{"formula": "InAs", "case": "F_{As} center, charge +2, F relaxed off the site, no free-carrier scattering, 1e20 defects/cm³", "xc": "r2SCAN + T-matrix and Boltzmann transport", "remark": "this method missed its lab check on dopants that give free carriers; the defect's scattering is probably a little low; the host's gap nearly or wholly closes in this functional; rough, as a distortion around the defect is nearly unstable", "average phonon-defect scattering rate at 0.5 THz due to force-constant changes only [ns⁻¹]": 1.3, "average phonon-defect scattering rate at 1 THz due to force-constant changes only [ns⁻¹]": 90, "average phonon-defect scattering rate at 1.5 THz due to force-constant changes only [ns⁻¹]": 68, "average phonon-defect scattering rate at 2 THz due to force-constant changes only [ns⁻¹]": 79}
{"formula": "CoI(CO)3⁺ → I⁺ + Co(CO)3 in the gas phase", "xc": "ωB97M-V//ωB97X-D3(BJ)", "remark": "not checked against measurements; includes a large, rough spin-orbit shift; a ground state's spin is unsure", "dissociation energy at 0 K [eV]": 4.51}
{"formula": "sapphire (Al2O3)", "case": "H_{i}-N_{O} complex, charge -1, spin 1/2, about C1 symmetry, nucleus: N with 4 Al at 1.82 to 1.89 Å, part of the defect, 3.55 Å from the atom with the most spin", "xc": "r2SCAN on HSE06 geometries", "remark": "this charge is never the stable one; in a test radical the isotropic part was over 25% off the all-electron value", "¹⁴N Fermi contact hyperfine constant [MHz]": -0.17, "axial part b of the ¹⁴N hyperfine interaction (A∥ = a_iso + 2b) [MHz]": 0.08}
{"formula": "a-In2O3", "case": "O atom (bonded to 3 In; 2.40 Å from the defect) at interstitial H (charge +1; as a hydroxyl; nearest metals In at 2.6 Å, In at 2.6 Å, In at 2.8 Å, In at 2.8 Å and In at 3.5 Å)", "xc": "r2SCAN", "remark": "such values missed their lab check; a learned potential made the glass", "¹⁷O quadrupolar coupling constant C_Q [MHz]": 3.39, "asymmetry parameter η of the electric field gradient tensor": 0.11}